DFT results

PBEsol gives PdNi2CoIn2 (space group Cmmm) a net moment of 0.45 μB per atom.

PBEsol predicts that AgCo$_8$NiPt$_2$ (space group P2/m, #10) has a density of states within about 0.4 eV of the Fermi level of 1.086 states/eV per atom, a spin polarisation near the Fermi level of -64.09 % and a largest spin moment on one atom of 1.768 μB.